First-principles data

compound & space group & case & functional & remark & result \\
\hline
tetragonal Ag2CuSnTe4 & I-42m, tetragonal & - & DFT (PBEsol) & - & density of states N(E) averaged over approximately EF ± 0.2 eV 0.450 states/eV per atom; modulus of rigidity (Hill average) 12.54 GPa; VRH-averaged elastic modulus E 34.78 GPa; elastic modulus C11 59.82 GPa; elastic modulus C12 44.80 GPa; elastic modulus C13 46.99 GPa \\
Rh2In3 & P-3m1 & (0001) surface, 16.4 Å film & r2SCAN+SOC & - & density of states N(E) averaged over approximately EF ± 0.2 eV 0.485 states/eV per atom \\
monoclinic LaZnGa3 & P21/m, monoclinic & (001) facet, 11.4 Å thick film & DFT (PBEsol) & - & density of states N(E) averaged over approximately EF ± 0.2 eV 0.409 states/eV per atom \\
ScMoC2 & P63/mmc & (11-20) surface, 7.8 Å film & mBEEF & - & density of states N(E) averaged over approximately EF ± 0.2 eV 0.526 states/eV per atom \\
trigonal Sc2Ir3Zn & P-3m1, trigonal & (10-10) facet, 11.5 Å thick film & r2SCAN meta-GGA & - & density of states N(E) averaged over approximately EF ± 0.2 eV 0.478 states/eV per atom \\
Sc4Ru3Ga & R-3m & - & r2SCAN meta-GGA & - & density of states N(E) averaged over approximately EF ± 0.2 eV 0.478 states/eV per atom \\
tetragonal TiVC & I-42d, tetragonal & (110) facet, 9.7 Å thick film & WC & - & density of states N(E) averaged over approximately EF ± 0.2 eV 0.955 states/eV per atom \\
orthorhombic CaZnIn4 & Cmcm, orthorhombic & (110) facet, 4.3 Å thick film & DFT (PBEsol) & - & density of states N(E) averaged over approximately EF ± 0.2 eV 0.530 states/eV per atom \\
CaGa3Al & I4mm & (100) surface, 6.5 Å film & LDA+SOC & - & density of states N(E) averaged over approximately EF ± 0.2 eV 0.523 states/eV per atom \\
tetragonal BaMg2Ge2 & I4/mmm, tetragonal & (100) facet, 6.9 Å thick film & HSE06 hybrid DFT & - & density of states N(E) averaged over approximately EF ± 0.2 eV 0.417 states/eV per atom \\
rhombohedral BaNiCu2 & R-3m, rhombohedral & - & r2SCAN meta-GGA & - & density of states N(E) averaged over approximately EF ± 0.2 eV 0.557 states/eV per atom; average band velocity magnitude at EF 4.668 10⁵ m/s \\
Ti4C2AsP & P-6m2 & (11-20) surface, 7.8 Å film & DFT (PBEsol) & - & density of states N(E) averaged over approximately EF ± 0.2 eV 0.406 states/eV per atom \\
rhombohedral Ta3C2 & R-3m, rhombohedral & (11-20) facet, 6.2 Å thick film & r2SCAN meta-GGA & - & density of states N(E) averaged over approximately EF ± 0.2 eV 0.668 states/eV per atom \\
hexagonal MnFe6Ge6 & P6/mmm, hexagonal & (10-11) facet, 11.3 Å thick film & DFT (PBEsol) & - & density of states N(E) averaged over approximately EF ± 0.2 eV 0.883 states/eV per atom; spin polarization ratio near the Fermi energy -28.99 %; largest atomic spin magnetic moment 3.624 μB \\
Sc4ZrN5 & Immm & (010) surface, 4.5 Å film & HSE06 hybrid DFT & - & density of states N(E) averaged over approximately EF ± 0.2 eV 0.311 states/eV per atom \\
tetragonal Fe2CoPt & I-4m2, tetragonal & (100) facet, 5.4 Å thick film & DFT (PBEsol) & - & density of states N(E) averaged over approximately EF ± 0.2 eV 1.124 states/eV per atom; spin polarization ratio near the Fermi energy -63.71 %; largest atomic spin magnetic moment 2.994 μB \\
HfCu2In & - & film, in (110) orientation,, ~9 Å thick, outermost Cu replaced by Au & HISS & - & density of states N(E) averaged over approximately EF ± 0.2 eV 0.380 states/eV per atom \\
monoclinic V2Pd5 & C2/c, monoclinic & (001) facet, 10.5 Å thick film & DFT (PBEsol) & - & density of states N(E) averaged over approximately EF ± 0.2 eV 1.046 states/eV per atom; spin polarization ratio near the Fermi energy 13.88 %; largest atomic spin magnetic moment 1.253 μB \\
tetragonal NbMo & P4/nmm, tetragonal & (100) facet, 6.8 Å thick film & WC & - & density of states N(E) averaged over approximately EF ± 0.2 eV 1.132 states/eV per atom \\
orthorhombic Fe2Pt3Al & Cmmm, orthorhombic & (010) facet, 11.7 Å thick film & HISS & - & density of states N(E) averaged over approximately EF ± 0.2 eV 0.252 states/eV per atom; spin polarization ratio near the Fermi energy -26.35 %; largest atomic spin magnetic moment 3.535 μB \\
HfTaAu & P4/nmm & - & optB86b-vdW & - & density of states N(E) averaged over approximately EF ± 0.2 eV 0.811 states/eV per atom \\
tetragonal Sc5Bi4Se & I4/mmm, tetragonal & (100) facet, 8.3 Å thick film & DFT (PBEsol) & - & density of states N(E) averaged over approximately EF ± 0.2 eV 0.546 states/eV per atom \\
Ni2CuSb & - & (110) film, about 10 Å thick & DFT-LDA & - & density of states N(E) averaged over approximately EF ± 0.2 eV 0.621 states/eV per atom \\
RhPt2Al3 & - & film, in (110) orientation,, ~8 Å thick, outermost Al replaced by Ru & DFT (PBEsol) & - & density of states N(E) averaged over approximately EF ± 0.2 eV 0.958 states/eV per atom; spin polarization ratio near the Fermi energy -11.94 %; largest atomic spin magnetic moment 1.301 μB \\
Y4RuCu3 & - & (110) film, about 7 Å thick & HSE06 hybrid DFT & - & density of states N(E) averaged over approximately EF ± 0.2 eV 0.615 states/eV per atom \\
monoclinic Mg2Pd4Sn3 & C2/m, monoclinic & - & HSE06 hybrid DFT & - & density of states N(E) averaged over approximately EF ± 0.2 eV 0.294 states/eV per atom \\
triclinic Au3GeSb & P-1, triclinic & (100) facet, 8.5 Å thick film & MS-PBEl & - & density of states N(E) averaged over approximately EF ± 0.2 eV 0.345 states/eV per atom \\
tetragonal ScRuPtSn & I-4m2, tetragonal & (100) facet, 10.7 Å thick film & optB88-vdW & - & density of states N(E) averaged over approximately EF ± 0.2 eV 0.521 states/eV per atom \\
trigonal Co2NiCu & P3m1, trigonal & (11-20) facet, 4.9 Å thick film & r2SCAN meta-GGA & - & density of states N(E) averaged over approximately EF ± 0.2 eV 0.745 states/eV per atom; spin polarization ratio near the Fermi energy -59.03 %; largest atomic spin magnetic moment 2.108 μB \\
RuCo3 & P-6m2 & (11-20) surface, 7.7 Å film & HISS & - & density of states N(E) averaged over approximately EF ± 0.2 eV 0.261 states/eV per atom; spin polarization ratio near the Fermi energy -10.45 %; largest atomic spin magnetic moment 2.185 μB \\
tetragonal LiUN2 & I41/amd, tetragonal & - & PBEsol+SOC & - & density of states N(E) averaged over approximately EF ± 0.2 eV 0.901 states/eV per atom; largest atomic spin magnetic moment 0.771 μB; maximum magnitude of the site-projected orbital moment 1.195 μB \\
orthorhombic VCo5 & Cmmm, orthorhombic & (010) facet, 10.5 Å thick film & DFT-LDA & doubtful & density of states N(E) averaged over approximately EF ± 0.2 eV 1.436 states/eV per atom; spin polarization ratio near the Fermi energy -34.64 %; largest atomic spin magnetic moment 1.057 μB \\